Computed values

Q: What does r²SCAN give for La4Cd2Zn2Sb3PO4 [No. 42] (remark: doubtful: it includes the strain energy of another functional's geometry)?
A: The mixing energy relative to La2CdZnSb2O2 and La2CdZnP2O2 in the P-4m2 structure is 11.43 meV/atom.